Calculated properties

With HSE, we obtain for Ca8SnGeP2 (I4/mmm) a bulk modulus of 40 GPa.
Calculations on Ti3Mo2Si2C7 (R3m) (biaxially strained by -1.5% in the (0001) plane) with HSE12 yield a theoretical band gap of 0.0 eV.
Calculations on GeSi5 (I-4m2) (-1% uniaxial strain along [110]) with GGA-PBEsol yield a volume of 20 Å³/atom.
Calculations on Fe5Co (P-62m) with WC (remark: doubtful: it includes the strain energy of another functional's geometry) yield an energy of mixing from Co and Fe in the P63/mmc structure of 20.72 meV/atom.